First-principles data

Formula	System	Theory	Remark	Energy relative to the polar orthorhombic Pca2_1 film [meV per formula unit]
ZrO2 in space group Pca2₁ (No. 29)	epitaxially strained to the (101) plane of the polar phase at +1% biaxial strain, in its own lowest-energy orientation	LDA	not checked against measurements	0.0
Ti-doped tetragonal HfO2 (P42/nmc) with 12.5% of the cation sites substituted	polar-phase (001) in-plane lattice, ε_∥ = 0%, this phase in its lowest-energy epitaxial orientation, single quasirandom Hf28Ti4O64 supercell	r2SCAN	the same calculation in r2SCAN+rVV10 missed its lab check; the tetragonal cell is distorted, and is tetragonal only on average	33.6
polar orthorhombic (Pca21) HfO2 with Gd on 6.25% of the cation sites and compensating vacancies on 1.56% of the O sites	clamped to the polar phase's (001) plane at -1% biaxial strain, in its own lowest orientation, one quasi-random Hf30Gd2O63 cell	PBEsol	not checked against measurements	0.0
Ce-doped tetragonal HfO2 (P42/nmc) with 12.5% of the cation sites substituted	polar-phase (111) in-plane lattice, ε_∥ = -2%, this phase in its lowest-energy epitaxial orientation, single quasirandom Hf28Ce4O64 supercell	PBEsol	the same calculation in r2SCAN+rVV10 missed its lab check; the tetragonal cell is distorted, and is tetragonal only on average	18.6
t-Hf0.5Zr0.5O2 (P42/nmc) with 3.12% N on the anion sites and 1.56% compensating O vacancies (per O site)	polar-phase (111) in-plane lattice, ε_∥ = 0%, this phase in its lowest-energy epitaxial orientation, single quasirandom Hf16Zr16O61N2 supercell	LDA	the same calculation in r2SCAN+rVV10 missed its lab check	16.2
antipolar o-HfO2 (Pbca) with 6.25% In cation substitution compensated by 1.56% vacancies on the O sublattice	polar-phase (111) in-plane lattice, ε_∥ = -2%, this phase in its lowest-energy epitaxial orientation, single quasirandom Hf30In2O63 supercell	r²SCAN+rVV10	not checked against measurements	-14.6
tetragonal (P42/nmc) Hf0.5Zr0.5O2 with uncompensated vacancies on 3.12% of the O sites	clamped to the polar phase's (001) plane at -2% biaxial strain, in its own lowest orientation, one quasi-random Hf16Zr16O62 cell	HSE06 on r²SCAN+rVV10 geometries	the same calculation in r2SCAN+rVV10 missed its lab check	31.2
polar orthorhombic (Pca21) Hf0.5Zr0.5O2 with Y on 12.5% of the cation sites and compensating vacancies on 3.12% of the O sites	clamped to the polar phase's (111) plane at +2% biaxial strain, in its own lowest orientation, one quasi-random Hf14Zr14Y4O62 cell	PBEsol	not checked against measurements; the polar phase is strongly distorted; the best-oriented polar phase is strongly distorted	0.0
tetragonal (P42/nmc) ZrO2:La with La at a cation-site fraction of 12.5% and compensating V_O at an O-site fraction of 3.12%	polar-phase (001) in-plane lattice, ε_∥ = +2%, this phase in its lowest-energy epitaxial orientation, single quasirandom Zr28La4O62 supercell	r²SCAN+rVV10	this method missed its lab check; the polar phase is strongly distorted; the tetragonal cell is distorted, and is tetragonal only on average	-31.2
tetragonal (P42/nmc) ZrO2 with Be on 3.12% of the cation sites and compensating vacancies on 1.56% of the O sites	clamped to the polar phase's (001) plane at 0% biaxial strain, in its own lowest orientation, one quasi-random Zr31BeO63 cell	HSE06 on r²SCAN+rVV10 geometries	the same calculation in r2SCAN+rVV10 missed its lab check	6.6
HfO2:N in the monoclinic P21/c phase, N on 3.12% of the anion sublattice, compensating V_O on 1.56% of sites	in-plane lattice fixed to that of the (111)-oriented polar phase under +2% biaxial strain, own lowest-energy orientation, Hf32O61N2 supercell	LDA	not checked against measurements	-18.8
ZrO2 (polar orthorhombic Pca2₁) doped with Ca on 6.25% of the cation sublattice and charge-balanced by vacancies on 3.12% of O sites	polar-phase (001) in-plane lattice, ε_∥ = 0%, this phase in its lowest-energy epitaxial orientation, single quasirandom Zr30Ca2O62 supercell	r²SCAN+rVV10	not checked against measurements; the polar phase is strongly distorted; the best-oriented polar phase is strongly distorted	0.0
polar orthorhombic (Pca21) Hf0.5Zr0.5O2 with Ti on 12.5% of the cation sites	polar-phase (111) in-plane lattice, ε_∥ = +2%, this phase in its lowest-energy epitaxial orientation, single quasirandom Hf14Zr14Ti4O64 supercell	PBEsol	not checked against measurements	0.0
Hf0.5Zr0.5O2 (polar orthorhombic Pca2₁) doped with Sr on 6.25% of the cation sublattice and charge-balanced by vacancies on 3.12% of O sites	polar-phase (001) in-plane lattice, ε_∥ = 0%, this phase in its lowest-energy epitaxial orientation, single quasirandom Hf15Zr15Sr2O62 supercell	LDA	not checked against measurements	0.0
polar orthorhombic (Pca21) Hf0.5Zr0.5O2 with Sc on 12.5% of the cation sites and compensating vacancies on 3.12% of the O sites	clamped to the polar phase's (111) plane at 0% biaxial strain, in its own lowest orientation, one quasi-random Hf14Zr14Sc4O62 cell	PBEsol	not checked against measurements	0.0
polar orthorhombic (Pca21) Hf0.5Zr0.5O2 with Sn on 6.25% of the cation sites	polar-phase (001) in-plane lattice, ε_∥ = 0%, this phase in its lowest-energy epitaxial orientation, single quasirandom Hf15Zr15Sn2O64 supercell	PBEsol	not checked against measurements	0.0
antipolar Pbca-HfO2 with 6.25% of the host cations replaced by tin	polar-phase (111) in-plane lattice, ε_∥ = 0%, this phase in its lowest-energy epitaxial orientation, single quasirandom Hf30Sn2O64 supercell	r²SCAN+rVV10	not checked against measurements	-17.6
non-polar orthorhombic (Pbcn) HfO2 with uncompensated vacancies on 3.12% of the O sites	clamped to the polar phase's (111) plane at +2% biaxial strain, in its own lowest orientation, Hf32O62 cell	r²SCAN+rVV10	not checked against measurements	71.9